Calculated properties

As measured, SnO2 (P42/mnm) has a density of 6.99 g/cm³ and a cohesive energy of 1381.1 kJ/mol (atomisation enthalpy at 298 K). Within r2SCAN, SnO2 (Pbcn) is found to have a crystallographic density Dx of 6.95 g/cc, an energy relative to competing phases of 11 meV per atom and a cohesive energy per atom of 4.84 eV per atom. TaW2B4 (Immm) was studied in PBEsol, where its crystallographic density Dx equals 14.44 g/cc, its energy relative to competing phases equals 14 meV per atom and its DOS(EF) equals 0.31 per eV per atom. Cs2AgTaS4 (Fddd) was studied in r²SCAN+rVV10, where its crystallographic density Dx equals 4.46 g/cc, its energy relative to competing phases equals -13 meV per atom and its cohesive energy per atom equals 4.43 eV per atom. cubic antiperovskite K3OI was studied in r²SCAN+rVV10, where its crystallographic density Dx equals 2.99 g/cc, its energy relative to competing phases equals -4 meV per atom and its cohesive energy per atom equals 2.85 eV per atom. Ta6MnAl6 (R-3m) was studied in r2SCAN, where its crystallographic density Dx equals 10.46 g/cc, its energy relative to competing phases equals 8 meV per atom, its cohesive energy per atom equals 5.91 eV per atom and its DOS(EF) equals 0.37 per eV per atom. Ta2NbRh3 (Pmma) was studied in r2SCAN, where its crystallographic density Dx equals 13.51 g/cc, its energy relative to competing phases equals 37 meV per atom, its cohesive energy per atom equals 6.92 eV per atom and its DOS(EF) equals 0.77 per eV per atom. MnIr3Al4 (Pmmm) was studied in r2SCAN, where its crystallographic density Dx equals 11.41 g/cc, its energy relative to competing phases equals 59 meV per atom, its cohesive energy per atom equals 5.71 eV per atom and its DOS(EF) equals 0.32 per eV per atom. KMgIn3 (I-4m2) was studied in r2SCAN, where its crystallographic density Dx equals 4.64 g/cc, its energy relative to competing phases equals 21 meV per atom, its cohesive energy per atom equals 2.17 eV per atom and its DOS(EF) equals 0.41 per eV per atom. CdGaSbTe (R3m) was studied in PBEsol, where its crystallographic density Dx equals 5.74 g/cc, its energy relative to competing phases equals 34 meV per atom and its DOS(EF) equals 0.00 per eV per atom. Sr2Ta2O7 (Cmc21) was studied in r2SCAN, where its crystallographic density Dx equals 7.00 g/cc, its energy relative to competing phases equals -11 meV per atom and its cohesive energy per atom equals 6.91 eV per atom. Within BEEF-vdW, Pt5In (Cmmm) is found to have a crystallographic density Dx of 18.15 g/cc, an energy relative to competing phases of 4 meV per atom and a DOS(EF) of 1.12 per eV per atom. Ba3WO6 (Fm-3m) was studied in r2SCAN, where its crystallographic density Dx equals 6.62 g/cc, its energy relative to competing phases equals 106 meV per atom and its cohesive energy per atom equals 5.93 eV per atom. Within r²SCAN+rVV10, Li2PtSn2 (I41/amd) is found to have a crystallographic density Dx of 7.65 g/cc, an energy relative to competing phases of -22 meV per atom, a cohesive energy per atom of 3.83 eV per atom and a DOS(EF) of 0.33 per eV per atom. Experimentally, AgAuS (petrovskaite) has a density of 9.44 g/cm³ (X-ray density). Within r2SCAN, AgAuS (P21/m) is found to have a crystallographic density Dx of 8.16 g/cc, an energy relative to competing phases of 52 meV per atom and a cohesive energy per atom of 3.18 eV per atom. C6H5N3 (P21/m) was studied in r2SCAN, where its crystallographic density Dx equals 1.29 g/cc, its energy relative to competing phases equals 298 meV per atom and its cohesive energy per atom equals 4.99 eV per atom. Cs3ScSe3 (C2/m) was studied in r2SCAN, where its crystallographic density Dx equals 3.80 g/cc, its energy relative to competing phases equals -54 meV per atom and its cohesive energy per atom equals 3.61 eV per atom. Bi4As2Se3 (P-3m1) was studied in r²SCAN+D4, where its crystallographic density Dx equals 8.01 g/cc and its energy relative to competing phases equals 31 meV per atom. Within r2SCAN, LaIr2Zn2 (P4/mmm) is found to have a crystallographic density Dx of 11.48 g/cc, an energy relative to competing phases of 40 meV per atom, a cohesive energy per atom of 4.80 eV per atom and a DOS(EF) of 0.46 per eV per atom. ZnMnGeO4 (Pnma) was studied in r²SCAN+U+rVV10, where its crystallographic density Dx equals 5.24 g/cc and its energy relative to competing phases equals 32 meV per atom. Fe3GaSi2 (P6/mmm) was studied in r2SCAN, where its crystallographic density Dx equals 6.01 g/cc, its energy relative to competing phases equals 15 meV per atom, its cohesive energy per atom equals 4.57 eV per atom and its DOS(EF) equals 0.26 per eV per atom. ordered Cd0.25Zn0.75Te (I-42m) was studied in r²SCAN+rVV10, where its crystallographic density Dx equals 5.74 g/cc, its energy relative to competing phases equals 6 meV per atom and its cohesive energy per atom equals 2.57 eV per atom. low-temperature argyrodite Ag9GaSe6 was studied in r²SCAN+rVV10, where its crystallographic density Dx equals 7.36 g/cc, its energy relative to competing phases equals 0 meV per atom and its cohesive energy per atom equals 3.21 eV per atom. Within r2SCAN, Cd2GeP4 (Pnma) is found to have a crystallographic density Dx of 4.56 g/cc, an energy relative to competing phases of 31 meV per atom and a cohesive energy per atom of 2.95 eV per atom. Y24AgAl7O48 (Cm) (non-spin-polarized) was studied in r2SCAN, where its crystallographic density Dx equals 5.06 g/cc and its cohesive energy per atom equals 6.91 eV per atom. Within r2SCAN, Ni19Ge12 (C2) is found to have a crystallographic density Dx of 8.63 g/cc, an energy relative to competing phases of 1 meV per atom, a cohesive energy per atom of 4.62 eV per atom and a DOS(EF) of 0.57 per eV per atom. Within r2SCAN, CdGaPS (R3m) is found to have a crystallographic density Dx of 4.53 g/cc, an energy relative to competing phases of 39 meV per atom and a cohesive energy per atom of 3.19 eV per atom. In experiments on Zr2InN (P63/mmc), the density is 7.53 g/cm³ (hexagonal, X-ray density). Zr2InN (P63/mmc) was studied in r2SCAN, where its crystallographic density Dx equals 7.40 g/cc, its energy relative to competing phases equals -18 meV per atom, its cohesive energy per atom equals 5.87 eV per atom and its DOS(EF) equals 0.40 per eV per atom. Ti6Mn5Al (Immm) was studied in r2SCAN, where its crystallographic density Dx equals 5.60 g/cc, its energy relative to competing phases equals 44 meV per atom, its cohesive energy per atom equals 4.15 eV per atom and its DOS(EF) equals 0.96 per eV per atom. NaLuTi2O6 (Pmn21) was studied in r2SCAN, where its crystallographic density Dx equals 6.01 g/cc, its energy relative to competing phases equals 1 meV per atom and its cohesive energy per atom equals 6.48 eV per atom. Cu5Sn2Te7 (C2) was studied in r2SCAN, where its crystallographic density Dx equals 6.13 g/cc, its energy relative to competing phases equals -20 meV per atom, its cohesive energy per atom equals 3.17 eV per atom and its DOS(EF) equals 0.29 per eV per atom. CuZn2AlS4 (I-4) was studied in r2SCAN, where its crystallographic density Dx equals 3.83 g/cc, its energy relative to competing phases equals 3 meV per atom and its cohesive energy per atom equals 3.75 eV per atom. Ni3Bi2Sb (Cmcm) was studied in r2SCAN, where its crystallographic density Dx equals 10.68 g/cc, its cohesive energy per atom equals 3.55 eV per atom and its DOS(EF) equals 0.62 per eV per atom.